vdW-DF-cx run on hexagonal Pd6Sn2Si(10-10) surface (P-62m), 12.0 Å thin film finished: electron work function = 4.47 eV
BLYP run on rhombohedral V2GaC(11-20) surface (R-3m), 4.4 Å thin film finished: electron work function = 3.55 eV
MGGAC run on rhombohedral Pd2Te3(10-11) surface (R-3c), 11.5 Å thin film finished: electron work function = 5.26 eV
DFT (PBEsol) run on FrAgF5 (C2/m), (100) surface, 8.9 Å film finished: electron work function = 8.46 eV
r²SCAN+SOC run on rhombohedral Zr3TiTe8 (R-3m), ultrathin sheet, 2-layer finished: electron work function = 4.98 eV
r²SCAN+SOC run on La2AuAl6Ge4 (R-3m), (10-11) surface, 11.0 Å film finished: electron work function = 3.46 eV
DFT (PBEsol) run on NbW4S5Se5, substitutional As on the Se site (site 1 of 5) in a sheet, 1 out of 10 (remark: doubtful) finished: electron work function = 5.53 eV
r²SCAN+D4 run on hexagonal CuAuO2(10-10) surface (P6_3/mmc), 5.2 Å thin film finished: electron work function = 6.02 eV
optB88-vdW run on tetragonal Nb8Au(100) surface (I4/mmm), 14.5 Å thin film finished: electron work function = 4.03 eV
v2-sregTM run on ZrGaSe (P4/nmm), (100) surface, 5.5 Å film finished: electron work function = 4.12 eV
DFT (PBEsol) run on SrPtIn, (001)-oriented film, slab thickness of about 14 Å, indexed in the ordered cell, Pt atoms nearest the surface replaced with Ni finished: electron work function = 3.42 eV
HLE17 run on rhombohedral VHf2TaC4(11-20) surface (R-3m), 7.9 Å thin film finished: electron work function = 4.35 eV
DFT (r2SCAN) run on Co5Ni2, (001)-oriented film, approximately 11 Å thick, {210} in cubic notation, with iron replacing the outermost cobalt finished: electron work function = 4.00 eV
DFT (r2SCAN) run on orthorhombic Hf3MnN(110) surface (Cmcm), 9.3 Å thin film (remark: doubtful) finished: electron work function = 3.39 eV
hybrid DFT (HSE06) run on tetragonal MgNbCo2(110) surface (P4/mmm), 6.4 Å thin film (remark: doubtful) finished: electron work function = 4.30 eV
MGGAC run on Ba2MgAu, (110)-oriented film, slab thickness of about 8 Å, indexed in the ordered cell, Au atoms nearest the surface replaced with Ni finished: electron work function = 2.28 eV
DFT-LDA run on PtNi4Cu4 (I4/mmm), (100) surface, 7.6 Å film finished: electron work function = 4.38 eV
DFT-LDA run on Mo4InGeC2 (P-6m2), (11-20) surface, 7.8 Å film finished: electron work function = 4.57 eV
WC run on Nb2CrRu (P4/mmm), (110) surface, 6.6 Å film finished: electron work function = 4.15 eV
DFT-LDA run on tetragonal RhGaO4(110) surface (I4_1md), 11.2 Å thin film finished: electron work function = 7.47 eV
DFT (r2SCAN) run on monoclinic V5Ru2(100) surface (C2/m), 13.9 Å thin film finished: electron work function = 3.98 eV
HISS run on rhombohedral Ta2BSe2 (R-3m), ultrathin sheet, 2-layer (remark: doubtful) finished: electron work function = 5.47 eV
DFT-LDA run on AgIn, (100)-oriented film, slab thickness of about 13 Å, indexed in the ordered cell, In atoms nearest the surface replaced with Bi finished: electron work function = 4.45 eV
hybrid DFT (HSE06) run on monoclinic V8Mo3(100) surface (C2/m), 10.7 Å thin film finished: electron work function = 3.60 eV